Computed values

At the DFT (PBEsol) level, In3PAs2(11-20) surface [P3m1] (thickness t = 8.5 Å) shows an electron affinity of 4.05 eV.

At the DFT (LDA) level, La2NiSi3(11-20) surface [P-6m2] (thickness t = 8.1 Å) shows a surface energy of 1.35 J/m².

According to DFT (LDA), an atomically thin sheet of Hf2ZrTiS8 [P2/m] (3 ML) has an ionization energy of 6.39 eV.

At the DFT (LDA) level, an atomically thin sheet of SnGeSSe [Pm] (2 ML) shows a cleavage energy of 0.46 J/m².

According to PET-MAD-S 1.6+D3(BJ) (machine-learned potential), an atomically thin sheet of 2H-WSSe (4 ML) has a cleavage energy of 0.53 J/m².

According to DFT (PBEsol), Ti3InO6 [R3] has a volume of 10.9 Å³ per atom.

According to SevenNet-l3i5 (machine-learned potential), O substituting for P in Al4PAs3 [R3m] (1 in 4) has a substitution energy of -1.25 eV.

At the DFT (PBE) level, a substitutional Sc impurity at the Y site (site 2 of 2) in cubic Y2O3 (substitution level 1/16) shows a lattice constant a of 10.61 Å, a mean distance from the doped site to its 6 nearest neighbours of 2.182 Å and a change in volume per atom of -1.307 %.

At the DFT (PBEsol) level, an atomically thin sheet of InGaSSe shows a mean in-plane Young's modulus of the sheet of 63.30 N/m.

According to HSE06@PBE, the (001) surface of SnGeO4 [I41/a] (8.0 Å film) has an ionization energy of 9.21 eV.

At the HSE06@PBE level, ferroelectric LiNbO3(11-20) surface [R3c] (thickness t = 5.1 Å) shows an electron affinity of 2.00 eV. In the lab, LiNbO3 (R3c) shows an electron affinity of 1.5 eV.

According to HSEsol, TiSiN2O(0 1 0) surface [Cc] (thickness t = 5.8 Å) has an ionization energy of 6.10 eV.

At the DFT (PBEsol) level, SnGeS2Se2 [C2] shows a mean electronic relative permittivity of 7.060 and a long-wavelength refractive index (mean over directions) of 2.657.

According to DFT (PBE), Al3InGaP3As2 [Pm] (remark: doubtful: it includes the strain energy of another functional's geometry) has an energy of mixing from In4GaP3As2 and Al4GaP3As2 in the R3m structure of 8.460 meV/atom.

According to DFT (r2SCAN), the (11-20) surface of NiCu3 [R-3m] (4.9 Å film) (remark: doubtful: it includes the strain energy of another functional's geometry) has a surface energy of 2.10 J/m².

At the DFT (PBEsol) level, a neutral C interstitial defect in rutile RuO2 (24 atoms/cell) shows a density of states within about 0.4 eV of the Fermi level of 0.569 states/eV per atom.